compound  space group  case  theory  remark  result
hydroxylated monoclinic HfO2(-111), with 2.3 terminal OH and 2.3 bridging OH per nm²  -  surface Hf atom (bonded to 6 O, and to N of the adsorbate; 1.7 Å below the adsorbate-free surface's top heavy atom; one of 2 alike) beside intact adsorbed Zr(NMe2)4, coverage 0.76 per nm²  PBEsol ΔSCF on r2SCAN+rVV10 geometries  its lab check passed, but had no case like this; at best metastable, as a reacted form is lower; less sure for a transition metal in a compound  Hf 4f7/2 core-level shift with respect to the substrate line -0.07 eV
AlMe2(OiPr) adsorbed on bare anatase TiO2(101)  -  coverage 0.86 per nm², intact  r2SCAN+rVV10  -  Q_Bader(adsorbate), net 0.20 e; adsorbate-induced shift of the vacuum level -0.32 eV
CH2C(CH)CH2* → CH2C(C)CH2* + H* on the Al-terminated θ-CuAl2(001) surface  -  -  harmonic transition-state theory on optB88-vdW//rev-vdW-DF2  the same calculation in rev-vdW-DF2 missed its lab check on barriers; the surface itself rearranges  log10 kf(200 °C) in s⁻¹ -2.9; log10 kf(300 °C) in s⁻¹ 0.0; log10 kf(400 °C) in s⁻¹ 2.0; log10 of the reverse rate coefficient in s⁻¹ per surface site at 300 °C, for unit coverages of the reacting species 2.2
amorphous In-Ga-Zn oxide (In:Ga:Zn = 10:1:1)  -  In atom (neighbours O at 2.06, 2.06, 2.06, 2.10 and 2.40 Å; nearest metal In at 3.17 Å; 2.39 Å from the defect) at an O vacancy (charge +2; the missing O was bonded to 3 In; nearest metals In at 1.7 Å, In at 2.3 Å, In at 2.4 Å, In at 3.1 Å and In at 3.3 Å)  r2SCAN  not checked against measurements; a learned potential made the glass; includes a lasting rearrangement of the glass; without the cell's charged background, about 0.2 eV higher per unit of positive charge; with the core hole its sign may differ  In 1s BE shift (initial state only) vs. mean In BE of the defect-free film -0.05 eV; In 1s binding energy shift in the initial-state approximation, relative to the same atom without the defect 0.38 eV
Ga0.75Sc0.25N:B (12.5 cat%), layered hexagonal structure with the layers fixed flat  -  stress-free, one quasi-random Ga30Sc12B6N48 cell  r2SCAN+rVV10  not checked against measurements  a-axis length 3.300 Å; c-axis length 4.773 Å
Zr-doped wurtzite Al0.75Sc0.25N with Zr on 18.8% of cation sites and charge-compensating vacancies on 6.25% of cation sites  -  stress-free, one quasi-random Al24Sc12Zr9N48 cell, single domain  r2SCAN  not checked against measurements  C11 265 GPa; C12 159 GPa; C13 129 GPa; C33 152 GPa; C44 114 GPa
vapor-phase elimination of atomic H from SnH2Cl to give SnHCl  -  -  CCSD(T)//ωB97X-D3(BJ)  not checked against measurements  ΔE_diss(0 K) 1.55 eV
monoclinic zirconium(IV) oxide  P21/c, No. 14  Zr self-interstitial, charge +4, atom: Zr with 7 O at 1.98 to 2.47 Å and 1 Zr at 2.69 Å, part of the defect  r2SCAN  -  ground-state Bader charge of Zr 2.44 e; shift in the QTAIM atomic charge of Zr from its value in the defect-free crystal -0.22 e